{"compound": "C", "space_group": "No. 227", "system": "in tension along [111], other stresses relaxed", "method": "DFT (r2SCAN)", "spacing of the C-C neighbours stretched most by the load at 12.5% strain in tension [Å]": 1.790, "spacing of the C-C neighbours stretched most by the load at 13.8% strain in tension [Å]": 1.826, "spacing of the C-C neighbours stretched most by the load at 15% strain in tension [Å]": 1.886}